Calculated properties

clean InP(001)-2×4 with mixed dimers, reaction Bi(CH3)3(g) → Bi(CH3)2* + CH3* (dissociative adsorption; Bi(CH3)2 goes to the In atom and CH3 to the P atom) at the two atoms of one dimer (bare In and bare P), 2.77 nm² cell by r²SCAN+rVV10 -> d_Bi–In (newly formed bond, final state) 2.90 Å, d_C–P (newly formed bond, final state) 1.86 Å